First-principles data

GGA-PBEsol predicts that the (110) surface of Ag6ZnSn2 (space group Immm) (11.4 Å film) has a surface formation energy of 0.5 J/m2. EAM (force field) predicts that the (11-20) facet of intermetallic CoNi4Cu3 (space group P3m1, no. 156) (film thickness 6.2 Å) has a surface formation energy of 1.9 J/m2. DFT-LDA predicts that the (010) facet of intermetallic TiCoAl (space group Cmcm, no. 63) (film thickness 10.4 Å) (remark: doubtful: it includes the strain energy of another functional's geometry) has a surface formation energy of 1.9 J/m2. EAM (force field) gives the (110) facet of intermetallic Ni2AuCu (space group P4mm, no. 99) (film thickness 3.8 Å) a surface formation energy of 1.5 J/m2. HSE06 hybrid DFT predicts that the (010) facet of intermetallic Ag2Al (space group Cm, no. 8) (film thickness 7.3 Å) (remark: doubtful: it includes the strain energy of another functional's geometry) has a surface formation energy of 1.0 J/m2. Measurements on Al2O3 (phase not stated) find a mean surface energy of 0.905 J/m² (face). rigid-ion Morse (force field) predicts that the (010) facet of aluminum oxide (space group C2/c, no. 15) (film thickness 5.7 Å) has a surface formation energy of 2.3 J/m2. GGA-PBEsol gives the (10-11) facet of hexagonal lanthana (film thickness 11.8 Å) a surface formation energy of 1.2 J/m2. PET-OMat-S+D3(BJ) (machine-learned potential) predicts that the (100) facet of IrSiTe (space group P2_1/c, no. 14) (film thickness 17.3 Å) has a surface formation energy of 1.3 J/m2. r²SCAN+SOC predicts that the (110) surface of HfZr4Zn5 (space group P4/mmm) (9.3 Å film) (remark: doubtful: it includes the strain energy of another functional's geometry) has a surface formation energy of 1.9 J/m2. HSE06 hybrid DFT gives the (001) facet of intermetallic VW5Mo6 (space group Immm, no. 71) (film thickness 6.6 Å) (remark: doubtful: it includes the strain energy of another functional's geometry) a surface formation energy of 3.6 J/m2. GAM gives the (101) surface of Zr3Mn2Zn (space group P4/mmm) (12.1 Å film) (remark: doubtful: it includes the strain energy of another functional's geometry) a surface formation energy of 1.6 J/m2. vdW-DF2 gives the (110) surface of AuAg6Zn2 (space group C2/m) (11.4 Å film) (remark: doubtful: it includes the strain energy of another functional's geometry) a surface formation energy of 0.6 J/m2. HSE06 hybrid DFT gives the (110) facet of iridium cobalt germanide (IrCoGe2) (space group Fm-3m, no. 225) (film thickness 8.5 Å) (remark: doubtful: it includes the strain energy of another functional's geometry) a surface formation energy of 0.8 J/m2. DFT-LDA gives the (11-20) facet of beryllium mercury sulfide (BeHgS2) (space group R3m, no. 160) (film thickness 3.7 Å) (remark: doubtful: it includes the strain energy of another functional's geometry) a surface formation energy of 0.4 J/m2. GGA-PBEsol gives the (100) facet of copper(II) tantalate (space group Imm2, no. 44) (film thickness 8.5 Å) a surface formation energy of 1.0 J/m2. r2SCAN meta-GGA gives the (10-10) surface of Sc4Au3Ge (space group R-3m) (4.1 Å film) a surface formation energy of 1.3 J/m2.